CaGa2Se4 (Cccm)
functional: r2SCAN and r2SCAN+rVV10
highest polar longitudinal optical phonon frequency: 285 cm^-1

triclinic Al2MgSi6O16 (P1)
functional: r2SCAN
highest polar longitudinal optical phonon frequency: 1252 cm^-1

hexagonal Pt2NaSe3 (P63mc)
functional: r2SCAN
highest polar longitudinal optical phonon frequency: 229 cm^-1

CaEr2S4 (Pnma)
functional: r2SCAN
highest polar longitudinal optical phonon frequency: 341 cm^-1

trigonal Li2BaMgP2O8 (P-3)
functional: r2SCAN
highest polar longitudinal optical phonon frequency: 1112 cm^-1

tetragonal Y2Ge2O7
functional: r2SCAN
highest polar longitudinal optical phonon frequency: 896 cm^-1

orthorhombic SnBaSi2O6 (Cmcm)
functional: r2SCAN
highest polar longitudinal optical phonon frequency: 1193 cm^-1

orthorhombic WZn2CaN4 (Pmn21)
functional: r2SCAN
highest polar longitudinal optical phonon frequency: 914 cm^-1